[MACE-MPA-0 (machine-learned potential)] Rh2NiGe in Fm-3m: bulk elastic modulus = 227 GPa
[PET-MAD-S 1.6 (machine-learned potential)] RbK2I3 in P-3m1: bulk elastic modulus = 11 GPa
[GGA-PBEsol] Y2PtSi in Amm2: bulk elastic modulus = 99 GPa
[HSE] V8Ga2C3N3 in P-3m1: bulk elastic modulus = 234 GPa
[PET-OMat-S (machine-learned potential)] Mn4GaC2As in P-6m2: bulk elastic modulus = 183 GPa
[SevenNet-l3i5 (machine-learned potential)] RhNi5Cu6 in P2/m: bulk elastic modulus = 159 GPa
[PET-OMAD-S (machine-learned potential)] HfRhPdSn in F-43m: bulk elastic modulus = 168 GPa
[Stillinger-Weber (force field)] ZnHg4Se2Te3 in Cm: bulk elastic modulus = 49 GPa
[r2SCAN+rVV10] PtSeO3 in P21/m: bulk elastic modulus = 37 GPa
[PET-MAD-S 1.6 (machine-learned potential)] Au2In2SnBi in Cm: bulk elastic modulus = 63 GPa
[PET-OMat-S (machine-learned potential)] Nb3W3PtAl in R3: bulk elastic modulus = 211 GPa
[GGA-PBEsol] Au5Ga2SnPb in Cm: bulk elastic modulus = 91 GPa
[GGA-PBEsol] tetragonal CePdAl3: bulk elastic modulus = 97 GPa
[GGA-PBEsol] YInGaN3 in P21: bulk elastic modulus = 141 GPa
[GGA-PBEsol] In2BiSe in C2/m: bulk elastic modulus = 54 GPa
[GGA-PBEsol] BaFeRhP2 in I-4m2: bulk elastic modulus = 100 GPa
[MACE-MPA-0 (machine-learned potential)] ZnBi2O6 in P-31m: bulk elastic modulus = 107 GPa
[PET-OMat-S (machine-learned potential)] Fe8InGaAl6 in Fmmm: bulk elastic modulus = 152 GPa
[GGA-PBEsol] TaV2W3 in P4/mmm: bulk elastic modulus = 261 GPa
[GGA-PBEsol] MgHfBi in P4/nmm: bulk elastic modulus = 69 GPa
[GGA-PBEsol] Hf4AuSnN2 in P-6m2: bulk elastic modulus = 178 GPa
[GGA-PBEsol] Sr2ZnNP in P21/m: bulk elastic modulus = 60 GPa
[MACE-MPA-0 (machine-learned potential)] Sr3Cu2O5 in Immm: bulk elastic modulus = 102 GPa
[GGA-PBEsol] HfZrTi6Ge4 in Amm2 (remark: doubtful: it relaxed to a cell whose proportions differ from the given one's by over 8%): bulk elastic modulus = 136 GPa